{"compound": "lone B ad-atom on Al(110)", "method": "transition-state theory on r2SCAN+rVV10", "remark": "this method missed its lab check on barriers; the prefactor is assumed, and may be tenfold off", "single-path hopping rate in the most favourable direction at 25 °C [s⁻¹]": 11, "single-path hopping rate in the most favourable direction at 100 °C [s⁻¹]": 2900, "single-path hopping rate in the most favourable direction at 250 °C [s⁻¹]": 1.6e+06, "single-path hopping rate in the most favourable direction at 400 °C [s⁻¹]": 5.5e+07}
{"compound": "lone Sb ad-atom on Ru(10-10)", "method": "transition-state theory on RPBE with PBEsol's prefactor", "remark": "the same calculation in r2SCAN+rVV10 missed its lab check on barriers; the program warned about an electronic state; the slab's magnetism may be an artefact; the prefactor is assumed, and may be tenfold off", "single-path hopping rate in the most favourable direction at 25 °C [s⁻¹]": 1.3e+06, "single-path hopping rate in the most favourable direction at 100 °C [s⁻¹]": 2.3e+07, "single-path hopping rate in the most favourable direction at 250 °C [s⁻¹]": 6e+08, "single-path hopping rate in the most favourable direction at 400 °C [s⁻¹]": 3.7e+09}
{"compound": "single Al atom adsorbed on Pt(111) at a biaxial strain of −1.5%", "method": "transition-state theory on PBEsol with r2SCAN+rVV10's prefactor", "remark": "not checked against measurements", "single-path hopping rate in the most favourable direction at 25 °C [s⁻¹]": 7.7e+08, "single-path hopping rate in the most favourable direction at 100 °C [s⁻¹]": 4.4e+09, "single-path hopping rate in the most favourable direction at 250 °C [s⁻¹]": 3.2e+10, "single-path hopping rate in the most favourable direction at 400 °C [s⁻¹]": 9.8e+10}
{"compound": "a single S adatom on Cu(110)", "method": "transition-state theory on PBEsol with r2SCAN+rVV10's prefactor", "remark": "the same calculation in r2SCAN+rVV10 missed its lab check on barriers", "single-path hopping rate in the most favourable direction at 25 °C [s⁻¹]": 880000, "single-path hopping rate in the most favourable direction at 100 °C [s⁻¹]": 1.8e+07, "single-path hopping rate in the most favourable direction at 250 °C [s⁻¹]": 5.6e+08, "single-path hopping rate in the most favourable direction at 400 °C [s⁻¹]": 3.8e+09}
{"compound": "Ag/RuAl(110) (single adatom, bare surface)", "method": "transition-state theory on r2SCAN+rVV10 with rev-vdW-DF2's prefactor", "remark": "this method missed its lab check on barriers; the program warned about an electronic state; the slab's magnetism may be an artefact", "single-path hopping rate in the most favourable direction at 25 °C [s⁻¹]": 1.2e+08, "single-path hopping rate in the most favourable direction at 100 °C [s⁻¹]": 6.8e+08, "single-path hopping rate in the most favourable direction at 250 °C [s⁻¹]": 5e+09, "single-path hopping rate in the most favourable direction at 400 °C [s⁻¹]": 1.5e+10}
{"compound": "lone Bi ad-atom on Rh(100)", "method": "transition-state theory on RPBE with r2SCAN+rVV10's prefactor", "remark": "the same calculation in r2SCAN+rVV10 missed its lab check on barriers", "single-path hopping rate in the most favourable direction at 25 °C [s⁻¹]": 0.084, "single-path hopping rate in the most favourable direction at 100 °C [s⁻¹]": 40, "single-path hopping rate in the most favourable direction at 250 °C [s⁻¹]": 46000, "single-path hopping rate in the most favourable direction at 400 °C [s⁻¹]": 2.3e+06}
{"compound": "Au/InAs(110) (single adatom, bare surface)", "method": "transition-state theory on HSE06//r2SCAN+rVV10 with r2SCAN+rVV10's prefactor", "remark": "the same calculation in r2SCAN+rVV10 missed its lab check on barriers; the adatom is metastable, as it's lower once it enters or rearranges the surface; the program warned about an electronic state; only a scale, as the barrier is under 3 kT", "single-path hopping rate in the most favourable direction at 400 °C [s⁻¹]": 1.1e+11}